Q: What does r2SCAN give for SrAuZn2Sn [I4mm]?
A: The electronic density of states near the Fermi level (within about 0.2 eV) is 0.334 states/eV per atom, the orientationally averaged unscreened plasma frequency is 5.384 eV, the ω$_p$ (basal plane) is 4.989 eV, the unscreened plasma frequency along c is 6.098 eV, the direction-averaged ρλ is 15.72 10⁻¹⁶ Ω m² and the in-plane ρ$_0$ × λ (⊥ c) is 16.62 10⁻¹⁶ Ω m².

Task: estimate the SCAN+rVV10 result for RhCu2Al [P4mm].
Answer: electronic density of states near the Fermi level (within about 0.2 eV) 0.339 states/eV per atom and average v$_F$ 5.386 10⁵ m/s

Task: estimate the PBEsol result for Ag4 Au3 [Immm].
Answer: electronic density of states near the Fermi level (within about 0.2 eV) 0.239 states/eV per atom, G$_H$ 34.53 GPa, Young's modulus (Voigt–Reuss–Hill average) 95.85 GPa, ν$_H$ 0.388, longitudinal sound velocity v$_l$ (polycrystalline) 3.612 km s⁻¹ and transverse acoustic velocity v$_T$ in polycrystalline form 1.545 km s⁻¹

Q: What does HSE06 give for L1₁-ordered PtCu (external pressure of 6 GPa)?
A: The electronic density of states near the Fermi level (within about 0.2 eV) is 0.289 states/eV per atom and the average v$_F$ is 10.79 10⁵ m/s.

Task: estimate the WC result for In1 Mg1 Ni2 [P4/mmm].
Answer: electronic density of states near the Fermi level (within about 0.2 eV) 0.595 states/eV per atom and average v$_F$ 4.938 10⁵ m/s

Task: estimate the PBEsol result for Al2 Ni1 Pd1 Ta2 [C2/m].
Answer: electronic density of states near the Fermi level (within about 0.2 eV) 0.782 states/eV per atom, G$_H$ 119.1 GPa, Young's modulus (Voigt–Reuss–Hill average) 298.6 GPa, ν$_H$ 0.254, longitudinal sound velocity v$_l$ (polycrystalline) 5.698 km s⁻¹ and transverse acoustic velocity v$_T$ in polycrystalline form 3.274 km s⁻¹

Q: What does WC give for Hf2TaC2 [R-3m] (on the lattice of Hf2ZrC2)?
A: The electronic density of states near the Fermi level (within about 0.2 eV) is 0.698 states/eV per atom.

Task: estimate the PBEsol+SOC result for Co2 Cu1 Ta2 V1 [C2/m].
Answer: electronic density of states near the Fermi level (within about 0.2 eV) 1.137 states/eV per atom

Task: estimate the vdW-DF-cx result for Au2 Ni1 Si1 [I-4m2].
Answer: electronic density of states near the Fermi level (within about 0.2 eV) 0.499 states/eV per atom and average v$_F$ 4.241 10⁵ m/s

Task: estimate the LDA result for Ag2 Au1 In1 [P4/mmm].
Answer: electronic density of states near the Fermi level (within about 0.2 eV) 0.273 states/eV per atom and average v$_F$ 12.36 10⁵ m/s

Q: What does optPBE-vdW give for Au1 Ta8 [I4/mmm]?
A: The electronic density of states near the Fermi level (within about 0.2 eV) is 0.822 states/eV per atom.

Task: estimate the GFN1-xTB (tight binding) result for Mo1 Nb1 S3 Se1 [P3m1] (remark: doubtful: it relaxed to a cell whose proportions differ from the given one's by over 8%).
Answer: electronic density of states near the Fermi level (within about 0.2 eV) 0.789 states/eV per atom

Q: What does rVV10 give for Zr2SSe2Te [Pm] (+0.8% uniaxial strain along [001])?
A: The electronic density of states near the Fermi level (within about 0.2 eV) is 0.118 states/eV per atom, the strain-induced change in total energy is 0.486 meV/atom and the uniaxial stress σ (positive in tension) is 0.703 GPa.

Q: What does HSE06 give for MgZrNi2 [P4/mmm]?
A: The electronic density of states near the Fermi level (within about 0.2 eV) is 0.511 states/eV per atom, the average v$_F$ is 6.016 10⁵ m/s, the G$_H$ is 44.55 GPa, the Young's modulus (Voigt–Reuss–Hill average) is 115.0 GPa, the elastic modulus C$_{11}$ is 156.4 GPa and the elastic modulus C$_{12}$ is 86.01 GPa.

Task: estimate the r2SCAN result for S2 Se1 Te1 Ti2 [P3m1].
Answer: electronic density of states near the Fermi level (within about 0.2 eV) 0.289 states/eV per atom

Q: What does MN15-L give for As1 Cu3 S1 Se3 [R3m]?
A: The electronic density of states near the Fermi level (within about 0.2 eV) is 0.270 states/eV per atom.